First-principles data

Calculations on Ba3In2Bi4 [C2/m] (+0.5% uniaxial strain parallel to [001]) with PET-OMAD-S (machine-learned potential) yield an energy relative to the unstrained cell of 0.092 meV/atom and a uniaxial stress, positive in tension of 0.169 GPa.